Relaxed structures from a DFT study of In on Hf's site near the interface of amorphous HfO2 on amorphous InGaZn4O7

They can include metastable forms and reference structures, such as a clean host or a free molecule. Learned potentials proposed many of the starting structures, and made any amorphous part.

A periodic cell (Ga11Hf39In12O157Zn44, charge +1), relaxed in r2SCAN:
263
Lattice="11 0 0 0 11 0 0 0 26.5684" pbc="T T T"
O 0.146 7.307 0.605
O 4.157 7.785 0.749
Zn 10.905 0.005 0.89
In 1.466 2.611 0.872
Zn 1.856 8.403 0.902
O 6.522 8.934 0.854
O 9.616 9.538 0.859
O 2.982 6.853 1.111
Zn 7.271 7.113 1.117
O 1.728 10.223 1.111
O 6.17 5.519 1.322
O 1.466 4.636 1.402
Zn 5.854 1.82 1.492
O 5.13 10.977 1.452
In 7.845 10.441 1.634
Zn 3.252 0.056 2.032
O 10.807 1.694 1.961
Zn 10.119 7.965 2.232
O 7.755 1.434 2.262
Zn 4.613 6.135 2.276
O 2.589 1.851 2.469
O 5.357 3.248 2.629
Zn 5.341 9.131 2.572
O 8.868 4.138 2.679
Zn 6.897 4.363 2.724
Ga 9.231 2.37 2.773
O 8.391 7.286 2.758
Zn 1.499 5.245 3.211
O 4.854 7.597 3.511
O 0.08 6.508 3.634
O 7.021 9.967 3.565
Zn 0.93 1.84 3.7
O 3.431 5.397 3.721
In 3.682 3.211 3.775
O 3.963 10.497 3.847
O 10.301 9.168 3.897
In 9.005 5.729 4.125
Zn 5.733 0.216 4.382
O 1.64 3.537 4.388
O 9.928 1.843 4.482
O 2.233 8.301 4.546
Zn 8.159 8.727 4.518
O 7.07 4.855 4.651
Zn 10.145 10.917 4.722
Ga 3.658 6.965 4.828
Ga 0.436 7.932 4.767
O 4.977 1.998 5.026
O 1.29 0.294 5.057
Ga 2.753 10.004 5.103
Zn 6.332 3.312 5.474
O 8.241 7.195 5.668
Zn 1.016 4.668 5.909
O 10.012 4.951 5.853
Zn 9.541 3.051 6.093
Zn 6.534 6.092 6.141
O 8.877 10.329 6.073
O 4.886 7.14 6.233
O 2.319 6.071 6.318
O 6.003 10.786 6.36
Ga 1.184 1.341 6.621
O 0.07 7.913 6.56
O 7.76 2.371 6.697
Zn 4.673 1.261 6.787
Zn 5.344 8.941 6.829
O 3.344 9.581 6.823
Ga 7.683 0.46 6.918
O 0.44 2.98 6.902
O 5.328 4.376 6.889
In 9.45 6.559 7.326
O 2.839 1.164 7.409
Zn 10.209 9.549 7.37
Zn 3.817 5.432 7.472
Zn 1.892 7.566 7.634
O 0.075 0.301 7.672
O 7.609 5.511 7.966
In 6.573 3.618 8.425
O 6.383 8.35 8.411
Ga 2.678 10.455 8.435
O 5.244 1.962 8.515
O 7.722 0.25 8.733
Zn 0.664 3.879 8.702
O 10.708 5.575 8.717
O 9.429 8.371 8.754
O 1.449 9.095 8.788
O 2.607 4.144 8.893
O 3.456 6.914 8.909
Zn 3.323 2.361 9.191
Ga 0.238 0.919 9.415
Zn 4.645 8.339 9.505
Zn 5.765 0.498 9.625
In 6.742 6.447 9.623
O 4.196 10.232 9.58
O 2.037 0.748 9.819
O 10.681 2.593 9.795
In 7.75 9.334 9.808
O 5.346 4.88 10.021
In 10.98 8.942 10.321
Zn 8.286 1.35 10.408
O 7.379 3.112 10.405
O 10.11 10.87 10.37
In 3.28 5.478 10.453
Ga 10.3 5.911 10.457
O 8.448 6.117 10.876
O 6.054 7.966 10.897
O 4.069 2.093 11.031
O 0.572 7.097 11.059
O 6.933 10.969 11.093
Zn 5.579 3.341 11.356
O 8.968 8.855 11.511
In 3.326 10.982 11.51
Zn 8.428 4.263 11.635
O 10.427 4.548 11.718
Zn 10.789 2.624 11.752
O 1.59 9.773 11.913
O 2.278 4.579 12.089
O 3.72 6.852 12.133
Zn 2.083 7.935 12.177
Zn 9.424 10.629 12.237
O 9.099 1.602 12.28
Zn 2.754 2.662 12.396
Zn 8.299 7.378 12.548
Ga 5.165 7.936 12.599
O 4.706 9.732 12.576
Zn 6.38 10.767 12.933
O 1.025 1.818 12.969
Zn 0.578 5.441 13.065
O 5.159 4.002 13.16
O 3.721 0.942 13.448
O 6.554 7.02 13.442
O 8.193 4.108 13.566
Zn 3.509 5.138 13.585
Zn 1.055 10.864 13.681
O 6.556 1.605 13.77
Ga 8.284 2.273 13.846
O 1.385 7.12 13.786
O 9.551 6.671 13.888
O 10.216 9.983 13.877
Zn 6.492 5.078 13.987
Zn 10.75 8.132 14.315
O 7.162 9.589 14.287
O 2.968 3.211 14.405
O 10.947 4.276 14.64
Zn 4.084 10.266 14.589
Hf 4.821 2.233 14.659
O 4.522 8.213 14.725
O 2.192 9.73 14.877
Hf 1.147 2.694 14.972
O 9.322 1.533 15.176
Hf 9.298 5.267 15.345
O 3.132 5.762 15.412
Hf 2.582 7.716 15.42
Hf 8.743 10.34 15.358
Hf 6.509 7.843 15.535
O 0.988 0.863 15.604
O 7.278 5.897 15.625
O 4.772 0.693 16.015
O 5.134 3.765 16.025
O 8.47 8.36 16.12
O 8.222 3.771 16.244
O 0.647 7.978 16.161
O 7.539 0.476 16.539
O 10.24 10.03 16.631
O 1.847 3.306 16.81
Hf 1.313 10.282 16.855
O 5.386 6.575 17.026
O 5.871 9.109 17.015
Hf 3.415 4.608 17.064
O 9.844 6.046 17.133
Hf 8.746 2.07 17.213
O 2.904 8.774 17.191
Hf 6.615 4.723 17.377
Hf 10.083 8.062 17.446
Hf 5.852 0.072 17.653
O 1.956 0.689 18.091
O 10.274 3.526 18.07
Hf 4.462 7.932 18.197
O 10.168 1.052 18.308
O 7.257 2.858 18.331
O 2.962 6.194 18.259
Hf 0.932 2.306 18.512
O 4.893 4.265 18.495
O 7.706 5.798 18.742
O 0.321 9.41 18.657
O 8.76 8.673 18.932
O 7.512 0.285 19.009
O 4.723 9.891 18.965
O 5.1 1.499 19.218
O 2.328 3.78 19.235
Hf 9.58 5.112 19.168
O 0.324 6.875 19.376
Hf 9.382 10.617 19.561
O 5.698 7.466 19.82
Hf 1.908 5.683 20.025
Hf 4.199 3.235 20.089
Hf 7.222 2 20.297
Hf 7.696 7.719 20.329
O 8.664 3.641 20.374
Hf 1.077 8.747 20.356
O 0.653 1.998 20.535
O 2.836 7.596 20.473
Hf 4.357 10.978 20.547
O 2.407 10.291 20.575
O 10.975 4.68 20.739
O 8.992 1.12 20.86
O 9.016 6.414 20.935
O 5.906 3.404 21.127
O 10.908 10.345 21.067
O 3.337 1.664 21.206
O 3.591 5.038 21.166
O 8.386 9.522 21.312
O 6.186 0.509 21.419
Hf 10.024 2.74 21.554
Hf 4.712 7.418 21.615
Hf 1.6 0.693 21.838
O 4.713 9.468 21.91
O 10.954 8.034 22.137
O 6.721 8.028 22.221
O 1.417 6.036 22.341
Hf 10.303 5.882 22.4
O 5.742 5.896 22.558
O 7.872 2.56 22.678
Hf 6.575 10.09 22.73
Hf 9.893 9.915 22.847
O 10.866 1.179 22.951
Hf 6.555 4.106 22.976
O 1.832 3.429 23.062
O 1.706 9.771 23.073
O 10.331 3.955 23.188
Hf 3.071 4.85 23.16
O 3.493 7.242 23.231
O 8.314 5.522 23.438
Hf 1.525 7.789 23.539
O 4.656 3.525 23.648
O 8.29 10.919 23.553
O 2.347 1.074 23.811
O 8.816 8.364 23.877
Hf 7.168 7.067 24.099
O 5.769 0.588 24.218
Hf 0.585 2.534 24.449
Hf 7.801 1.57 24.625
O 0.003 6.758 24.588
O 5.858 8.828 24.626
Hf 4.04 1.967 24.842
O 10.848 9.672 24.762
Zn 9.139 4.181 24.874
O 7.199 3.588 24.967
O 2.622 5.731 25.013
O 9.569 2.155 25.089
Hf 1.849 10.525 25.073
O 5.759 6.005 25.164
In 4.179 7.316 25.268
O 2.285 8.481 25.38
O 2.436 2.952 25.64
O 3.72 0.02 25.737
O 10.976 4.171 25.741
Hf 9.829 8.163 25.684
O 0.769 1.023 25.986
O 8.226 7.017 25.964
Hf 5.645 10.342 26.027
O 7.354 0.366 26.281
Zn 5.91 4.389 26.289
Hf 1.098 5.67 26.292
O 5.158 2.552 26.37

A periodic cell (Ga11Hf39In12O157Zn44, charge +1), relaxed in r2SCAN:
263
Lattice="11 0 0 0 11 0 0 0 26.5684" pbc="T T T"
O 0.014 7.209 0.6
O 2.968 6.639 0.704
In 1.384 2.563 0.873
O 6.406 8.953 0.879
O 9.599 9.511 0.91
Zn 0.05 10.821 1.012
Zn 7.254 7.166 1.086
O 6.121 5.593 1.334
O 1.807 9.974 1.437
O 5.181 0.095 1.535
Zn 5.89 1.933 1.522
O 1.335 4.547 1.468
Zn 2.546 8.282 1.648
In 7.847 10.459 1.632
O 10.784 1.596 2.025
Zn 4.374 6.026 2
Zn 3.279 0.112 2.067
Zn 10.1 7.939 2.2
O 7.72 1.422 2.379
O 2.569 1.879 2.483
O 5.373 3.327 2.701
O 8.86 4.14 2.693
Zn 6.896 4.465 2.722
Zn 5.382 9.193 2.651
Ga 9.223 2.365 2.798
O 8.348 7.292 2.765
O 4.11 7.823 2.866
Zn 1.404 5.203 3.233
O 3.39 5.44 3.633
O 6.975 9.941 3.581
Zn 0.923 1.858 3.717
O 0.06 6.547 3.651
In 3.659 3.241 3.765
O 10.214 9.202 3.915
O 3.986 10.55 3.929
In 9.001 5.75 4.131
Zn 5.755 0.308 4.376
O 1.645 3.554 4.434
O 9.922 1.891 4.527
O 2.136 8.382 4.544
Zn 8.18 8.747 4.52
O 7.072 4.912 4.655
Ga 3.542 7.032 4.663
Zn 10.121 10.963 4.733
Ga 0.351 7.988 4.781
O 4.956 2.069 5.048
O 1.266 0.324 5.078
Ga 2.73 10.053 5.13
Zn 6.306 3.382 5.45
O 8.254 7.225 5.681
O 5.029 7.413 5.679
Zn 1.012 4.716 5.928
O 10.023 4.989 5.864
Zn 9.53 3.097 6.11
Zn 6.495 6.169 6.115
O 8.854 10.384 6.09
O 2.37 6.126 6.25
O 5.991 10.862 6.356
Ga 1.161 1.372 6.637
O 0.068 7.951 6.585
O 7.735 2.435 6.714
Zn 5.345 9.002 6.741
Zn 4.655 1.304 6.788
O 3.29 9.531 6.847
Ga 7.666 0.519 6.93
O 0.438 3.019 6.922
O 5.319 4.52 6.87
In 9.442 6.59 7.339
O 2.826 1.155 7.402
Zn 10.175 9.585 7.379
Zn 3.687 5.309 7.492
Zn 1.959 7.675 7.564
O 0.058 0.329 7.688
O 7.605 5.541 7.963
O 6.334 8.352 8.334
In 6.57 3.662 8.4
O 5.221 2.029 8.504
Ga 2.661 10.479 8.453
O 7.691 0.281 8.739
Zn 0.626 3.892 8.722
O 10.682 5.585 8.726
O 3.469 6.916 8.836
O 9.389 8.4 8.752
O 1.441 9.12 8.815
O 2.591 4.162 8.876
Zn 3.301 2.373 9.211
Ga 0.228 0.933 9.434
Zn 4.631 8.366 9.443
Zn 5.74 0.564 9.635
In 6.733 6.464 9.614
O 4.191 10.262 9.576
O 2.031 0.786 9.827
O 10.663 2.604 9.813
In 7.699 9.355 9.798
O 5.335 4.901 10.013
In 10.948 8.95 10.316
Zn 8.275 1.364 10.42
O 7.37 3.13 10.39
In 3.282 5.521 10.442
O 10.096 10.883 10.377
Ga 10.287 5.923 10.467
O 6.05 8.007 10.85
O 8.434 6.123 10.876
O 4.08 2.095 11.028
O 0.556 7.115 11.057
O 6.907 10.994 11.091
Zn 5.578 3.361 11.345
O 8.94 8.872 11.498
In 3.328 10.985 11.519
Zn 8.422 4.266 11.63
O 10.424 4.556 11.719
Zn 10.779 2.631 11.773
O 1.585 9.794 11.912
O 2.293 4.588 12.067
O 3.717 6.89 12.087
Zn 2.073 7.958 12.171
Zn 9.417 10.631 12.246
O 9.091 1.602 12.287
Zn 2.757 2.665 12.395
Zn 8.307 7.389 12.546
Ga 5.172 7.948 12.576
O 4.715 9.739 12.575
Zn 6.387 10.772 12.941
O 1.03 1.819 12.966
O 5.155 4.004 13.149
Zn 0.582 5.441 13.062
O 3.724 0.939 13.448
O 6.554 7.019 13.411
O 8.191 4.101 13.557
Zn 3.503 5.122 13.585
Zn 1.055 10.86 13.684
O 6.558 1.606 13.779
O 1.401 7.112 13.772
Ga 8.286 2.269 13.863
O 9.563 6.662 13.867
O 10.219 9.969 13.876
Zn 6.488 5.078 13.971
Zn 10.759 8.118 14.319
O 7.174 9.58 14.281
O 2.968 3.205 14.396
O 10.952 4.263 14.625
Zn 4.088 10.26 14.593
Hf 4.823 2.224 14.664
O 4.532 8.206 14.712
O 2.197 9.715 14.868
Hf 1.15 2.682 14.977
O 9.339 1.524 15.178
Hf 9.296 5.249 15.319
O 3.141 5.75 15.406
Hf 2.597 7.704 15.411
Hf 8.757 10.312 15.371
Hf 6.519 7.837 15.525
O 0.998 0.846 15.601
O 7.278 5.887 15.603
O 4.778 0.682 16.015
O 5.149 3.764 16.017
O 0.663 7.946 16.15
O 8.484 8.334 16.108
O 8.221 3.753 16.227
O 7.545 0.462 16.529
O 10.256 9.992 16.64
O 1.862 3.286 16.804
Hf 1.325 10.261 16.855
O 5.399 6.561 17.016
O 5.88 9.092 17.012
Hf 3.42 4.602 17.069
O 9.834 6.008 17.106
Hf 8.757 2.053 17.21
O 2.916 8.766 17.179
Hf 6.623 4.714 17.36
Hf 10.118 8.012 17.456
Hf 5.861 0.054 17.657
O 10.288 3.496 18.05
O 1.97 0.662 18.093
Hf 4.466 7.91 18.193
O 10.184 1.023 18.294
O 7.274 2.867 18.323
O 2.973 6.189 18.252
Hf 0.942 2.277 18.514
O 4.91 4.251 18.479
O 0.357 9.363 18.66
O 7.724 5.828 18.754
O 8.772 8.642 18.907
O 7.531 0.28 18.991
O 4.747 9.863 18.983
O 5.122 1.467 19.209
O 2.342 3.766 19.216
Hf 9.621 5.083 19.161
O 0.288 6.796 19.299
Hf 9.401 10.588 19.555
O 5.665 7.375 19.8
Hf 1.891 5.663 20.02
Hf 4.21 3.209 20.068
Hf 7.691 7.585 20.219
Hf 7.246 1.989 20.282
O 8.68 3.618 20.37
Hf 1.107 8.761 20.382
O 0.665 1.969 20.528
O 2.818 7.568 20.49
O 2.443 10.281 20.643
Hf 4.399 10.947 20.579
O 10.982 4.629 20.719
O 9.009 1.103 20.842
O 9.031 6.361 20.935
O 5.912 3.372 21.12
O 3.607 5 21.148
O 10.912 10.337 21.054
O 3.376 1.652 21.19
O 8.396 9.492 21.259
O 6.222 0.509 21.427
Hf 10.039 2.718 21.561
Hf 4.738 7.346 21.639
Hf 1.633 0.726 21.871
O 4.826 9.403 21.891
O 6.781 7.909 22.14
O 10.985 7.985 22.095
O 1.401 5.956 22.276
Hf 10.295 5.859 22.421
Hf 6.811 9.975 22.527
O 5.804 5.844 22.623
O 7.903 2.532 22.681
Hf 10.028 9.882 22.902
O 10.886 1.139 22.979
O 1.795 3.255 22.975
Hf 6.535 4.024 22.978
Hf 2.982 4.739 23.104
O 1.541 9.746 23.066
O 10.354 3.923 23.199
O 3.51 7.134 23.208
O 8.356 5.462 23.466
Hf 1.567 7.702 23.518
O 8.341 10.893 23.535
O 4.623 3.535 23.671
O 2.453 0.976 23.822
O 8.856 8.318 23.819
Hf 7.217 6.994 24.064
O 5.714 0.78 24.409
Hf 0.554 2.522 24.494
O 10.994 6.755 24.539
Hf 7.81 1.518 24.628
O 6.356 9.025 24.553
O 2.423 5.665 24.848
O 4.9 8.977 24.832
O 10.81 9.708 24.844
Hf 4.03 1.999 24.93
Zn 9.149 4.155 24.917
O 7.188 3.568 24.98
O 9.575 2.132 25.121
Hf 1.873 10.468 25.068
O 5.742 6.149 25.249
O 2.3 8.479 25.3
In 3.956 7.1 25.427
O 2.344 2.964 25.634
Hf 9.854 8.128 25.692
O 10.961 4.16 25.771
O 3.622 0.152 25.971
O 8.213 7.022 25.952
O 0.802 0.915 26.078
Hf 5.578 10.476 26.11
O 7.396 0.406 26.336
Zn 5.936 4.45 26.269
Hf 1.091 5.694 26.391
O 5.066 2.71 26.486

A periodic cell (Ga11Hf39In12O157Zn44, charge +1), relaxed in r2SCAN:
263
Lattice="11 0 0 0 11 0 0 0 26.5684" pbc="T T T"
O 4.427 8.66 0.197
O 10.918 7.13 0.565
O 2.875 6.478 0.763
In 1.416 2.535 0.86
O 6.735 8.941 0.931
O 9.688 9.507 0.9
Zn 0.131 10.796 1.044
Zn 7.339 7.1 1.127
O 6.153 5.563 1.317
Zn 5.909 1.813 1.449
Zn 2.826 8.358 1.393
O 1.876 9.995 1.404
O 1.22 4.482 1.496
O 5.191 10.997 1.506
In 7.961 10.507 1.616
O 10.824 1.567 2.034
Zn 4.388 6.032 1.977
Zn 3.326 0.082 2.115
Zn 10.149 7.934 2.195
O 7.771 1.453 2.311
O 2.61 1.867 2.47
Zn 5.482 9.162 2.525
O 5.367 3.271 2.563
O 8.865 4.135 2.684
Zn 6.896 4.39 2.718
Ga 9.273 2.371 2.788
O 8.401 7.263 2.786
O 4.223 7.805 2.898
Zn 1.468 5.202 3.221
O 3.444 5.419 3.64
O 7.031 9.96 3.576
Zn 0.967 1.854 3.715
In 3.71 3.224 3.748
O 0.095 6.525 3.655
O 10.246 9.187 3.915
O 3.992 10.579 3.97
In 9.033 5.723 4.131
Zn 5.781 0.255 4.382
O 1.697 3.534 4.444
O 9.939 1.888 4.522
Zn 8.204 8.731 4.501
O 7.07 4.892 4.629
Ga 3.617 7.059 4.613
O 2.181 8.368 4.581
Zn 10.146 10.954 4.729
Ga 0.396 7.969 4.773
O 5.021 2.073 5.021
O 1.272 0.315 5.084
Ga 2.743 10.047 5.152
Zn 6.36 3.37 5.494
O 8.258 7.207 5.673
O 5.04 7.39 5.734
Zn 1.036 4.705 5.92
O 10.035 4.975 5.867
Zn 9.557 3.081 6.116
Zn 6.516 6.154 6.112
O 8.88 10.386 6.094
O 2.365 6.107 6.277
O 6.008 10.862 6.373
Ga 1.181 1.373 6.635
O 0.075 7.947 6.576
O 7.763 2.432 6.731
Zn 4.673 1.317 6.767
Zn 5.36 9.001 6.754
Ga 7.689 0.514 6.934
O 0.454 3.014 6.928
O 5.343 4.513 6.881
O 3.312 9.534 6.868
In 9.458 6.589 7.333
O 2.849 1.161 7.395
Zn 10.201 9.581 7.374
Zn 3.703 5.315 7.478
Zn 1.974 7.665 7.556
O 0.085 0.326 7.693
O 7.617 5.546 7.97
In 6.579 3.67 8.426
O 6.352 8.362 8.353
O 5.232 2.031 8.501
Ga 2.672 10.48 8.453
O 7.707 0.286 8.746
Zn 0.644 3.903 8.721
O 10.686 5.586 8.733
O 3.492 6.918 8.846
O 9.405 8.405 8.754
O 1.458 9.113 8.815
O 2.607 4.165 8.884
Zn 3.317 2.376 9.205
Ga 0.237 0.943 9.433
Zn 4.636 8.374 9.453
Zn 5.755 0.557 9.618
In 6.736 6.479 9.615
O 4.2 10.27 9.586
O 2.042 0.791 9.822
O 10.675 2.614 9.814
In 7.717 9.361 9.802
O 5.349 4.908 10.028
In 10.959 8.957 10.309
Zn 8.279 1.371 10.425
O 7.374 3.135 10.407
In 3.291 5.526 10.444
O 10.109 10.892 10.382
Ga 10.287 5.933 10.469
O 8.434 6.137 10.881
O 6.049 8.016 10.865
O 4.075 2.112 11.038
O 6.91 0.001 11.092
O 0.554 7.123 11.066
Zn 5.581 3.368 11.361
In 3.328 -0.001 11.514
O 8.946 8.881 11.504
Zn 8.42 4.283 11.638
O 10.421 4.567 11.725
Zn 10.775 2.642 11.772
O 1.589 9.805 11.917
O 2.292 4.602 12.072
O 3.715 6.898 12.102
Zn 2.069 7.966 12.175
Zn 9.426 10.64 12.246
O 9.09 1.611 12.292
Zn 2.752 2.68 12.398
Zn 8.302 7.401 12.549
Ga 5.168 7.961 12.582
O 4.714 9.759 12.587
Zn 6.395 10.789 12.939
O 1.024 1.835 12.971
Zn 0.574 5.456 13.067
O 5.15 4.022 13.162
O 6.549 7.035 13.423
O 3.704 0.951 13.454
O 8.185 4.115 13.564
Zn 3.498 5.144 13.593
Zn 1.054 10.878 13.686
O 6.546 1.623 13.778
O 1.391 7.127 13.777
Ga 8.278 2.283 13.863
O 9.552 6.675 13.878
O 10.216 9.986 13.882
Zn 6.486 5.095 13.98
Zn 10.748 8.134 14.322
O 7.168 9.596 14.283
O 2.963 3.217 14.392
O 10.944 4.28 14.633
Zn 4.083 10.272 14.587
Hf 4.817 2.251 14.675
O 4.521 8.226 14.716
O 2.19 9.734 14.873
Hf 1.143 2.701 14.984
O 9.326 1.538 15.182
Hf 9.289 5.266 15.334
O 3.126 5.767 15.418
Hf 2.582 7.722 15.417
Hf 8.747 10.335 15.372
Hf 6.515 7.853 15.53
O 0.988 0.866 15.605
O 7.271 5.903 15.614
O 4.765 0.692 16.006
O 5.128 3.775 16.031
O 8.474 8.355 16.116
O 8.21 3.769 16.234
O 0.646 7.965 16.152
O 7.532 0.478 16.532
O 10.245 10.016 16.64
O 1.85 3.316 16.81
Hf 1.313 10.28 16.863
O 5.381 6.574 17.014
O 5.872 9.109 17.01
Hf 3.405 4.637 17.097
O 9.825 6.027 17.12
Hf 8.741 2.071 17.216
O 2.901 8.782 17.183
Hf 6.613 4.73 17.375
Hf 10.103 8.032 17.466
Hf 5.845 0.073 17.657
O 1.953 0.691 18.092
O 10.262 3.514 18.07
Hf 4.462 7.929 18.191
O 10.163 1.036 18.305
O 7.253 2.871 18.325
O 2.965 6.219 18.285
Hf 0.924 2.304 18.517
O 4.896 4.272 18.496
O 0.34 9.384 18.652
O 7.702 5.832 18.757
O 8.76 8.66 18.923
O 7.506 0.285 18.995
O 4.726 9.887 18.97
O 5.102 1.496 19.21
O 2.322 3.789 19.231
Hf 9.588 5.107 19.187
O 0.275 6.824 19.318
Hf 9.367 10.598 19.571
O 5.649 7.418 19.808
Hf 4.193 3.236 20.088
Hf 1.857 5.67 20.066
Hf 7.21 1.99 20.286
Hf 7.669 7.65 20.273
O 8.648 3.636 20.383
Hf 1.085 8.765 20.375
O 0.64 1.991 20.525
O 2.785 7.577 20.546
O 2.408 10.301 20.597
Hf 4.368 10.974 20.565
O 10.955 4.657 20.738
O 8.981 1.127 20.846
O 8.987 6.384 20.969
O 5.906 3.396 21.124
O 10.889 10.344 21.058
O 3.339 1.67 21.191
O 3.6 5.025 21.167
O 8.363 9.515 21.29
O 6.183 0.52 21.426
Hf 10.02 2.741 21.566
Hf 4.697 7.379 21.64
Hf 1.591 0.715 21.849
O 4.733 9.439 21.895
O 6.727 7.97 22.14
O 10.989 7.984 22.073
O 1.408 5.949 22.291
Hf 10.253 5.907 22.474
O 5.8 5.875 22.585
O 7.891 2.543 22.709
Hf 6.652 10.014 22.668
Hf 9.93 9.842 22.858
O 10.857 1.175 22.96
O 1.785 3.294 22.995
Hf 6.539 4.062 22.973
Hf 2.998 4.753 23.141
O 1.607 9.731 23.052
O 10.341 3.94 23.205
O 3.556 7.201 23.29
O 8.303 5.448 23.509
Hf 1.569 7.697 23.506
O 4.64 3.506 23.643
O 8.317 10.875 23.558
O 2.376 1.005 23.797
O 8.879 8.231 23.757
Hf 7.113 7.083 24.094
O 5.747 0.647 24.244
Hf 0.589 2.494 24.484
O 10.966 6.722 24.495
O 6.144 8.934 24.488
Hf 7.758 1.462 24.653
Hf 4.057 1.902 24.839
O 10.763 9.701 24.782
Zn 9.147 4.107 24.866
O 2.419 5.661 24.857
O 7.196 3.537 25.003
Hf 1.839 10.431 25.04
O 9.548 2.142 25.12
O 5.689 6.03 25.197
O 2.15 8.428 25.319
In 3.95 7.107 25.49
O 2.432 2.896 25.636
Hf 9.851 8.105 25.65
O 0.006 4.1 25.744
O 3.684 0.048 25.759
O 8.164 7.055 25.928
Hf 5.566 10.197 26.027
O 0.796 0.906 26.051
O 7.319 0.343 26.314
Zn 5.928 4.417 26.267
O 5.173 2.623 26.381
Hf 1.09 5.673 26.428
